DFT results

gaseous Mg(NH2)(OiPr)⁺, doublet, cation of: amido(isopropoxo)magnesium; ωB97X-D3(BJ); Hirshfeld atomic charge of Mg: 0.94 e; q_Hirshfeld(NH2 ligand): 0.35 e; Hirshfeld partial charge of the isopropoxo ligand: -0.30 e; Hirshfeld spin population on the Mg atom: 0.03; Hirshfeld Nα − Nβ for the amido ligand: 0.96; Hirshfeld fragment spin of the propan-2-olato ligand: 0.01
gaseous MgCl(NEt2)⁺, doublet, cation of: chloro(diethylamido)magnesium; ωB97X-D3(BJ); Hirshfeld atomic charge of Mg: 0.74 e; Hirshfeld atomic charge of Cl: -0.30 e; Hirshfeld charge on the NEt2 ligand: 0.56 e; Hirshfeld spin population on the Mg atom: 0.04; Hirshfeld spin population on the Cl atom: 0.00; Hirshfeld spin population of the diethylamido group: 0.96